When a defect pair of a Mn atom occupying a Ga lattice site and a Li interstitial defect (Mn_Ga–Li_i) in wurtzite GaN (charge 0, spin 5/2, about Cs symmetry, nucleus: Ga with 4 N at 1.91 to 1.97 Å, 3.04 Å from the atom with the most spin) is calculated with r2SCAN on HSE06 geometries (remark: the sign means little, as η is near 1), the C_Q(⁶⁹Ga) is -6.04 MHz.